formula  system  functional  remark  result
interstitial H near the polar-face SiO2/4H-SiC interfaces, model 3  1.7 Å into the 4H-SiC from interface 1, the Si face, (0001), of 4H-SiC against SiO2, bonded to 1 C at charge +1, bonded to 3 Si at charge -1, Fermi level at the VBM of 4H-SiC, against H2 molecules  r2SCAN  one site in one model; not checked against measurements  formation energy (charge +1) 0.46 eV; formation energy (charge 0) 2.41 eV; formation energy (charge -1) 3.60 eV
CH2CH2C(O)CHCCCH adsorbed on the Ir(100) surface  -  RPBE//rev-vdW-DF2  the same calculation in rev-vdW-DF2 missed its lab check  formation energy (against CH4(g), H2O(g) and H2(g)) 9.22 eV
Al(CH3)Cp adsorbed on Al-terminated D023-ZrAl3(110)  -  RPBE//rev-vdW-DF2  the same calculation in rev-vdW-DF2 missed its lab check; some starts fell apart, so it may be short-lived  formation energy (against Al(s), CH4(g) and H2(g)) 6.88 eV
C2 on Al/Co-terminated CoAl(110) in the presence of preadsorbed iodine (3.3 × 10¹⁴ atoms/cm²)  supercell area of 0.91 nm²  RPBE//rev-vdW-DF2  the same calculation in rev-vdW-DF2 missed its lab check on clean surfaces  formation energy (against CH4(g) and H2(g)) 4.00 eV
H_i in the interfacial region of GeO2 on Ge(110)  1.3 Å into the amorphous GeO2 from interface 2, bonded to 1 O at charge +1, bonded to 1 O at charge -1, Fermi level at the VBM of Ge, against H2 molecules  HSE06  one site in one model; its rebonding leaves an atom further out short of a bond; the H stays a proton, with its electrons on the stack's own atoms; not checked against measurements  formation energy (charge 0) 0.77 eV
interstitial H near the interface of Al2O3 on Si(001)  0.5 Å into the amorphous Al2O3 from interface 1, the upper (001) face of Si against Al2O3, bonded to 1 O at charge +1, bonded to 1 Al at charge -1, Fermi level at the VBM of Si, against H2 molecules  HISS  one site in one model; not checked against measurements  formation energy (charge -1) 1.88 eV
O vacancy near an interface of the HfO2/SiO2/Si(001) stack  2.8 Å into the amorphous HfO2 from interface 3, the second interface of SiO2 with HfO2, at a site bonded to 4 Hf, Fermi level at the VBM of Si, against O2 molecules  r2SCAN  one site in one model; the defect moves or rebonds away from this site; a lower structure may be missing; not checked against measurements  formation energy (charge +2) 5.55 eV
Hf(HN(CH3)2)(N(CH3)2)2(NH2)Cp adsorbed on Hf/N-terminated HfN(100)  -  r²SCAN+rVV10//rev-vdW-DF2  the same calculation in rev-vdW-DF2 missed its lab check  formation energy (against Hf(s), CH4(g), NH3(g) and H2(g)) 5.87 eV